Calculated properties

DFT (PBEsol) gives 3R-calcium disilicide an elastic modulus C13 of 25.51 GPa, an elastic modulus C33 of 136.2 GPa, an elastic modulus C44 of 46.09 GPa, a Poisson's ratio from the Hill-averaged bulk and shear moduli of 0.205, a polycrystalline P-wave velocity of 7.296 km/s and a transverse elastic wave velocity in the polycrystal of 4.445 km/s.